{"compound": "InN", "system": "vacant N lattice site, charge +3", "method": "DFT-PBEsol", "remark": "a lower structure may have been missed; this charge state may not be the stable one", "vacancy–In distance (3 nearest In atoms) [angstrom]": 2.51, "vacancy–In distance (4th nearest In atom) [angstrom]": 2.61}
{"compound": "InAs", "system": "vacant As lattice site, charge +1", "method": "DFT-r2SCAN", "remark": "a lower structure may have been missed; this charge state may not be the stable one", "vacancy–In distance (2 nearest In atoms) [angstrom]": 2.16, "In–vacancy separation for the 3rd to 4th closest In atoms [angstrom]": 3.09}